We ran rev-vdW-DF2 on monoclinic BaSn5Te6 in C2/m (remark: doubtful: it includes the strain energy of another functional's geometry) and found that its energy of formation is -0.54 eV per atom. When trigonal Ti2Ge in P31m is calculated with r²SCAN+SOC, the density of states within about 0.4 eV of the Fermi level is 0.641 states/eV per atom. We ran WC on tetragonal ZrNbGa(100) in P4/nmm (9.6 Å slab) and found that its density of states within about 0.2 eV of the Fermi level is 0.960 states/eV per atom. We ran PET-OMAD-S (machine-learned potential) on a neutral Ca vacancy in CaLaPdCu in F-43m (32-atom cell, from the pure elements) and found that its defect formation energy is 1.92 eV. We ran MACE-MPA-0 (machine-learned potential) on the neutral point defect Sb_As in triclinic Y6As2SbBi3 in P-1 (36-atom supercell, referenced to the pure elements) and found that its defect formation energy is 0.73 eV. When tetragonal Y3Ru2Ni(110) in P4/mmm (9.5 Å slab) is calculated with r²SCAN+rVV10, the work function is 3.66 eV. We ran LAK on orthorhombic Mg2SbAs3 in Cmc21 and found that its median energy of the optical transitions is 4.022 eV. We ran PBEsol on tetragonal UAsS(100) in P4/nmm (3.8 Å slab) and found that its mean distance to the nearest neighbour is 2.690 Å, its distance between the film's outermost nuclei is 2.523 Å and its shortest distance between two atoms is 2.659 Å. We ran HSE06 on hexagonal HfPtAl(10-10) in P-62m (6.1 Å slab) and found that its density of states within about 0.2 eV of the Fermi level is 0.617 states/eV per atom. When Co substituting for Ni in PdNiF6 in R-3 (1 in 4) is calculated with PBEsol, the computed widest gap near the Fermi level is 0.248 eV and the computed gap between filled and empty levels is 0.248 eV. When Cd substituting for In (site 2 of 3) in In3GaSe4 in R3m (1 in 12) is calculated with HSE06+D3(BJ), the computed widest gap near the Fermi level is 0.764 eV and the computed gap between filled and empty levels is 0.000 eV. When tetragonal MgSc3Au2(101) in P4/mmm (13.0 Å slab) is calculated with optB88-vdW, the density of states within about 0.2 eV of the Fermi level is 1.003 states/eV per atom. We ran r2SCAN on the point defect K_Sr (9-fold site) in Ruddlesden–Popper Sr3V2O7 (1/12 substitution) and found that its density of states within about 0.4 eV of the Fermi level is 0.268 states/eV per atom, its spin polarisation near the Fermi level is 87.68 %, its net spin moment of the cell is 6.949 μB and its largest spin moment on one atom is 0.828 μB. When tetragonal TiWCr2N2 in P4mm is calculated with HSE12+SOC, the density of states within about 0.2 eV of the Fermi level is 0.301 states/eV per atom. When the neutral point defect Hg_i in triclinic HgZn2SeTe2 in P1 (simulation box of 24 atoms) is calculated with PBEsol, the computed gap between filled and empty levels is 0.000 eV. We ran r2SCAN on hexagonal RbMo3Se3(0001) in P63/m (8.9 Å slab) and found that its mean distance to the nearest neighbour is 2.690 Å, its distance between the film's outermost nuclei is 6.814 Å and its shortest distance between two atoms is 2.415 Å.